Simulation summary

Formula	Space group	Functional	Remark	Result
MgCd2SbClI2	Pm	r2SCAN	-	hole effective mass (harmonic mean over directions) 0.326 m₀
BaYAgS2Se	Cmcm	r²SCAN+D3(BJ)-ATM	-	hole effective mass (harmonic mean over directions) 0.592 m₀
Ga2SiTe	I-42d	PBEsol	-	hole effective mass (harmonic mean over directions) 0.134 m₀; shear modulus (VRH average) 32.33 GPa; modulus of elasticity (Hill average) 81.32 GPa; C11 85.43 GPa; C12 41.35 GPa
HfZrN2O	I4mm	r2SCAN	doubtful	hole effective mass (harmonic mean over directions) 0.600 m₀